Simulation summary

[r²SCAN+rVV10 on rescaled rev-vdW-DF2 geometries] substitutional Ru on one Si site 6.1 Å below the Si-terminated CoSi2(111) surface (remark: the same calculation in rev-vdW-DF2 missed its lab check on pure metals; the thin clean slab is slightly more stable with its upper planes slid): energy to replace one silicon atom with ruthenium using the elemental solids as reservoirs = 0.43 eV
[rev-vdW-DF2] substitutional Ru atom in the top layer of Rh(111) (remark: this method missed its lab check on pure metals): energy to replace one rhodium atom with ruthenium using the elemental solids as reservoirs = 0.29 eV, segregation energy relative to the equivalent site 4.3 Å below the surface (negative if this site is favored) = 0.27 eV
[r²SCAN+rVV10 on rescaled rev-vdW-DF2 geometries] substitutional F at the Ni site 3.3 Å below the Ni/Si-terminated NiSi(010) surface, axes b < a < c, F relaxes off the site (remark: the same calculation in rev-vdW-DF2 missed its lab check on pure metals): formation energy of substitutional F on the Ni site, with μ_F from gas-phase HF − ½ H2 and μ_Ni from ferromagnetic bulk Ni = 3.25 eV, segregation energy relative to the equivalent site 5.0 Å below the surface (negative if this site is favored) = -0.16 eV
[rev-vdW-DF2] substitutional In impurity at a lattice site 4.7 Å beneath the (111) surface of Al (remark: this method missed its lab check on pure metals): substitution energy E_sub with InH3 gas minus 3/2 H2 as the In reservoir and solid Al as the Al reservoir = -1.41 eV